DFT results

crystal; symmetry; functional; remark; result; experiment
rock-salt InN; Fm-3m; PBEsol; -; "highest Γ-point phonon frequency of the simulation cell 478.7 1/cm; Poisson's ratio (Voigt–Reuss–Hill average) 0.256; speed of sound (longitudinal, polycrystalline) 6.109 km/s; isotropic aggregate VS 3.501 km/s; Debye temperature (elastic) 497.9 K"; InN (P63mc): Debye temperature 660 K (calorimetric, fit over narrow temperature range, heat capacity Debye fit)
monoclinic La₂SbTe; C2/m, No. 12; PET-MAD-S 1.6 (machine-learned potential); -; highest Γ-point phonon frequency of the simulation cell 132.9 1/cm; -
orthorhombic ordered Ta₀.₅Nb₀.₅VAl; Imm2, No. 44; SevenNet-0 (machine-learned potential); doubtful: it relaxed to a cell whose proportions differ from the given one's by over 8%; "highest Γ-point phonon frequency of the simulation cell 393.2 1/cm; formation energy referenced to the Imma phases of TaVAl and NbVAl 1.138 meV atom⁻¹"; -
MgLaAgP2; Cm; r2SCAN; -; highest Γ-point phonon frequency of the simulation cell 309.2 1/cm; -
Cs2TeI3Cl3; Fmm2; PET-MAD-S 1.6 (machine-learned potential); -; highest Γ-point phonon frequency of the simulation cell 248.2 1/cm; -
monoclinic ordered Zr₀.₅Ti₀.₅Se₀.₇₅S₁.₂₅; Cm, No. 8; rVV10; doubtful: the cells may differ in a second way, such as a distortion that only some of them made, so their differences needn't come from the stated change; highest Γ-point phonon frequency of the simulation cell 339.3 1/cm; -
monoclinic ordered Al₀.₅Ga₀.₅SF; Pm, No. 6; r2SCAN+D3(BJ); -; "highest Γ-point phonon frequency of the simulation cell 822.4 1/cm; formation energy referenced to the P3m1 phases of GaSF and AlSF 0.697 meV atom⁻¹"; -
monoclinic RbPbSbBr₂Cl₄; C2, No. 5; PET-MAD-S 1.6 (machine-learned potential); -; "highest Γ-point phonon frequency of the simulation cell 228.9 1/cm; formation energy referenced to the P312 phases of RbPbSbCl₆ and RbPbSbBr₆ -2.482 meV atom⁻¹"; -
rhombohedral RaAl₂Br₆; R3, No. 146; PET-MAD-S 1.6+D3(BJ) (machine-learned potential); -; highest Γ-point phonon frequency of the simulation cell 443.8 1/cm; -
monoclinic Y₃CuO₆; P2/m, No. 10; SevenNet-0 (machine-learned potential); -; highest Γ-point phonon frequency of the simulation cell 597.5 1/cm; -
AlB2-type BaGa2; P6/mmm; rev-vdW-DF2; doubtful: the pseudopotential, basis or grid may have caused an error; highest Γ-point phonon frequency of the simulation cell 222.0 1/cm; -
h-BN-type zinc monoxide; -; PET-OMat-S (machine-learned potential); -; highest Γ-point phonon frequency of the simulation cell 513.7 1/cm; -